{"compound": "CoSi2", "space_group": "#225", "system": "rhenium interstitial paired with a cobalt-site vacancy, in a hole beside the vacant site", "method": "GGA-PBEsol", "remark": "not checked against measurements", "E_f − E_f(Re_Co) [eV]": -0.20, "ΔEf relative to the most stable Re site (Co-rich limit set by E_f = 0 for a native defect) [eV]": 0.99, "ΔEf relative to the most stable Re site (Si-rich limit set by E_f = 0 for a native defect) [eV]": 0.14, "E_f − E_f,min for Re sites at mid-range chemical potentials [eV]": 0.57}
{"compound": "Si(100)-(2×1), with one OH and one H on each dimer, and every OH on the same side of the row", "system": "C atom (bonded to 3 H and N; one of 6 alike) of intact adsorbed Al(NMe2)3, coverage 0.85 per nm²", "method": "PBEsol ΔSCF on r2SCAN+rVV10 geometries", "remark": "not checked against measurements; the surface is metastable, as it has a lower form; at best metastable, as a reacted form is lower", "C 1s BE shift referenced to C with 3 H and one N as bonded neighbours in Al(NMe2)3 vapour [eV]": -1.28}